Calculated properties

compound, symmetry, theory, result, experiment
monoclinic Ba1 Cs1 S4 V1, "P2_1/m, monoclinic", DFT (PBE), mass density 3.26 g/cm³; atomization energy per atom 4.33 eV per atom, -
hexagonal Ga1 Lu1 O3, "P6_3/mmc, hexagonal", r2SCAN meta-GGA, mass density 8.16 g/cm³; E_hull (compound itself excluded from the hull) 36 meV atom⁻¹; atomization energy per atom 6.11 eV per atom, Ga1 Lu1 O3 (phase not stated): density 8.8 g/cm³